Crystal, Symmetry, System, Theory, Remark, Result, experiment
PtPdTe2S2, Pm, +0.8% biaxial strain in the (001) plane, rev-vdW-DF2, -, mean density of states in a window of roughly ±0.2 eV centred on E_F 0.371 states/eV per atom; total energy per atom referenced to zero strain 0.865 meV per atom; average of the two in-plane principal stresses (tension taken as positive) 0.859 GPa, -
TlGeN2, P63/mmc, -, LAK, -, mean density of states in a window of roughly ±0.2 eV centred on E_F 0.305 states/eV per atom, -
gold (Au), -, -, revTPSS, -, mean density of states in a window of roughly ±0.2 eV centred on E_F 0.279 states/eV per atom; mean Fermi speed 13.59 10⁵ m/s; isotropic shear modulus μ (Hill approximation) 29.92 GPa; Hill Young's modulus E_H 84.95 GPa; c11 197.8 GPa; c12 165.6 GPa, "shear modulus = 27.9 GPa (fcc), Young's modulus = 80 GPa (fcc, 298 K), C11 = 192.9 GPa (fcc, single crystal, 298 K), C12 = 157 GPa (fcc, single crystal, 298 K)"
platinum digermanide (PtGe2), Pnnm, "(100) biaxial strain, ε = -1%", GGA-PBE, -, mean density of states in a window of roughly ±0.2 eV centred on E_F 0.347 states/eV per atom; total energy per atom referenced to zero strain 1.806 meV per atom; average of the two in-plane principal stresses (tension taken as positive) -1.621 GPa, -
RhCu, P-6m2, "+2% biaxial strain in the (0001) plane, other dimensions held", SCAN, -, mean density of states in a window of roughly ±0.2 eV centred on E_F 1.043 states/eV per atom; mean Fermi speed 3.556 10⁵ m/s; degree of spin polarisation around E_F -43.62 %; maximum local spin moment 0.498 μ_B; total energy per atom referenced to zero strain 13.48 meV per atom; average of the two in-plane principal stresses (tension taken as positive) 9.038 GPa, -
AlGaNAs, P3m1, "uniaxial [0001] strain of +1.5%, laterally clamped", AM05, -, mean density of states in a window of roughly ±0.2 eV centred on E_F 0.109 states/eV per atom, -
indium monobismuthide (InBi), P63/mmc, -, LDA, -, mean density of states in a window of roughly ±0.2 eV centred on E_F 0.650 states/eV per atom, -
Fe2S3, R-3c, +1.5% uniaxial strain along [0001], r²SCAN, doubtful, mean density of states in a window of roughly ±0.2 eV centred on E_F 0.287 states/eV per atom, -
VN, P63mc, -, WC, -, mean density of states in a window of roughly ±0.2 eV centred on E_F 0.485 states/eV per atom; mean Fermi speed 2.377 10⁵ m/s, -
Nb2TaN3, P-3m1, -, LAK, -, mean density of states in a window of roughly ±0.2 eV centred on E_F 0.410 states/eV per atom, -
Ge3Sn, P-4m2, -, LDA, -, mean density of states in a window of roughly ±0.2 eV centred on E_F 0.055 states/eV per atom, -
SnPbBa2O6, P4/mmm, -, r²SCAN, doubtful, mean density of states in a window of roughly ±0.2 eV centred on E_F 0.056 states/eV per atom, -
In3AlN2Sb2, Pmm2, -2.4% uniaxial strain along [010], PW91, -, mean density of states in a window of roughly ±0.2 eV centred on E_F 0.371 states/eV per atom, -
TiZrN2, P4/mmm, -, WC, -, mean density of states in a window of roughly ±0.2 eV centred on E_F 0.405 states/eV per atom; mean Fermi speed 7.489 10⁵ m/s, -
Ti2NbVSi4, Pmmm, 2.5 GPa, GGA-PBEsol, -, mean density of states in a window of roughly ±0.2 eV centred on E_F 0.606 states/eV per atom, -
Ga3InSb3As, P3m1, -, r²SCAN, -, mean density of states in a window of roughly ±0.2 eV centred on E_F 0.045 states/eV per atom, -
PbCo3Ti3Si2, P-62m, -, LDA (VWN), -, mean density of states in a window of roughly ±0.2 eV centred on E_F 0.763 states/eV per atom, -
Al3AgCo2, Cm, 1.5 GPa, SCAN, -, mean density of states in a window of roughly ±0.2 eV centred on E_F 0.459 states/eV per atom, -
MoZrC2, R-3m, uniaxially strained by -2.4% along [0001], optB88-vdW, -, mean density of states in a window of roughly ±0.2 eV centred on E_F 0.351 states/eV per atom; mean Fermi speed 4.754 10⁵ m/s; total energy per atom referenced to zero strain 9.001 meV per atom; uniaxial stress σ (positive in tension) -10.53 GPa, -
PbSiGe6, Amm2, uniaxially strained by +0.8% along [010], SCAN, "doubtful: the k-mesh, or the interpolation on it, may be too coarse", mean density of states in a window of roughly ±0.2 eV centred on E_F 0.074 states/eV per atom, -
CdKI3, Pm-3m, -, GGA-PBEsol, -, mean density of states in a window of roughly ±0.2 eV centred on E_F 0.366 states/eV per atom, -
VTa2NbN4, P3m1, -, rev-vdW-DF2, -, mean density of states in a window of roughly ±0.2 eV centred on E_F 0.364 states/eV per atom, -
Co3Fe5, Im-3m, -, WC, -, mean density of states in a window of roughly ±0.2 eV centred on E_F 0.514 states/eV per atom; degree of spin polarisation around E_F -30.73 %; maximum local spin moment 2.638 μ_B, -
Mo2WNb, Pm, "(001) biaxial strain, ε = +3%", LDA, -, mean density of states in a window of roughly ±0.2 eV centred on E_F 0.456 states/eV per atom, -
WNbSr2O6, P4/m, 12 GPa, r²SCAN+rVV10, -, mean density of states in a window of roughly ±0.2 eV centred on E_F 0.230 states/eV per atom, -
Pd2Pt2GeSi3, Pm, -, GGA-PBEsol, -, mean density of states in a window of roughly ±0.2 eV centred on E_F 0.268 states/eV per atom, -
Fe2WB4, Immm, -, GGA-PBE, -, mean density of states in a window of roughly ±0.2 eV centred on E_F 0.491 states/eV per atom; degree of spin polarisation around E_F -55.25 %; maximum local spin moment 0.655 μ_B, -
Al2Cu3Pt3, R-3m, -, GGA-PBEsol, -, mean density of states in a window of roughly ±0.2 eV centred on E_F 0.301 states/eV per atom, -
L11 CuNi, -, "(0001) biaxial strain, ε = -3.6%", GGA-PBE, -, mean density of states in a window of roughly ±0.2 eV centred on E_F 0.753 states/eV per atom; mean Fermi speed 3.979 10⁵ m/s, -
AgFeMnGe, F-43m, -, GGA-PBEsol, -, mean density of states in a window of roughly ±0.2 eV centred on E_F 0.585 states/eV per atom; mean Fermi speed 4.389 10⁵ m/s; degree of spin polarisation around E_F -7.43 %; maximum local spin moment 3.225 μ_B, -
Al2TlCAs, P4mm, using the TlAl2CP cell parameters, rSCAN, doubtful, mean density of states in a window of roughly ±0.2 eV centred on E_F 0.071 states/eV per atom, -
TaNi3, I4/mmm, on the lattice of TaPd3, GGA-PBEsol, -, "mean density of states in a window of roughly ±0.2 eV centred on E_F 0.487 states/eV per atom; mean Fermi speed 3.667 10⁵ m/s; maximum local spin moment 0.000 μ_B; direction-averaged ω_p 3.677 eV; in-plane Drude plasma frequency 3.864 eV; ħω_p,c 3.271 eV", -